Computed values

According to r2SCAN+rVV10, rhombohedral PdCoO<sub>2</sub> (0001)/antifluorite K<sub>2</sub>Te (111) (remark: this method failed a lab check: work of separation) has a work of separation W<sub>sep</sub> of 1.43 J/m².